Crystal & Space group & Theory & Result \\
\hline
NbTaC & P3m1 & DFT-PBE & elastic Debye temperature 461.5 K \\
SrTi$_{2}$SnO$_{6}$ & Fm-3m & MACE-MPA-0 (machine-learned potential) & bulk modulus 183 GPa \\
In$_{2}$Ag$_{3}$Sn$_{2}$ & C2/m & PET-OMat-S (machine-learned potential) & shear modulus (Hill average) 15.66 GPa; Young's modulus (Hill average) 42.33 GPa; Poisson's ratio (Hill average) 0.351; longitudinal speed of sound in a polycrystal 2.901 km/s; transverse speed of sound in a polycrystal 1.389 km/s; elastic Debye temperature 163.3 K \\
CuCdZn$_{2}$O$_{4}$ & Pm & DFT-PBEsol & density 6.138 g/cm³; mean distance to the nearest neighbour 1.980 Å; lattice constant a 5.366 Å; lattice constant b 3.371 Å; lattice constant c 5.571 Å; β of the conventional cell 95.66 ° \\